Computed values

Calculations on phosphorus on the gallium site in zinc-blende gallium phosphide (space group F-43m, no. 216) (charge -1, spin 1/2, about C3v symmetry, nucleus: Ga with 4 P at 2.32 to 2.38 Å, 4.66 Å from the atom with the most spin, mean of 3 alike) with DD-PBE0 on HSE06 geometries yield a net unpaired spin inside the atomic Voronoi polyhedron of 0.003 electrons.